Simulation summary

Within DFT (LDA), wurtzite ZnS [P63mc] (-1% biaxial strain in the (10-10) plane) is found to have a computed smallest direct gap of 1.994 eV. When unstrained ZnS (2H, P63mc) is measured, the band gap is 3.91 eV (2 K, gap at Gamma). ordered InI0.5Cl0.5 [C2/m] was studied in DFT-r2SCAN (remark: doubtful: it relaxed to a cell whose proportions differ from the given one's by over 8%), where its θ_D^el equals 118.8 K. CdBeZn2S4 [R3m] (on the lattice of MgBeZn2S4) was studied in mTASK, where its computed energy gap equals 3.7 eV. Cd5ZnSTe5 [P3m1] was studied in PET-OMat-S (machine-learned potential), where its lowest optical phonon frequency at Γ (imaginary shown as negative) equals 19.16 cm⁻¹, its Tr(κ_L)/3 at room temperature equals 2.510 W/mK, its lattice thermal conductivity perpendicular to the c axis at room temperature equals 2.612 W/mK, its κ_L along the c axis at room temperature equals 2.305 W/mK and its directionally averaged lattice thermal conductivity at room temperature without isotope scattering equals 2.538 W/mK.